r²SCAN+rVV10 gives acetic acid adsorbed on AlN(0001), with three F for every four top Al atoms (associative (non-dissociative) adsorption at 1.00 nm⁻²) (remark: the slab has an unscreened polarization field; a bond of the surface opens) a shortest O-Al bond length between adsorbate and surface of 1.87 angstrom, a shortest hydrogen bond donated by the adsorbate's O-H group, H···F distance of 1.51 angstrom, a largest-magnitude change in O-H bond length on adsorption (signed) of 0.068 angstrom, a maximum change in C–C bond length upon adsorption of -0.030 angstrom and a largest-magnitude change in C-O bond length on adsorption (signed) of 0.026 angstrom.